titanium silicide (TiSi) in #62, Os interstitial | r2SCAN meta-GGA | Bader charge of Os -1.97 e | magnetic moment of Os 0 μB | relaxation volume 25.2 Å³ | shortest Os-Si distance 2.32 Å | shortest Os-Ti distance 2.38 Å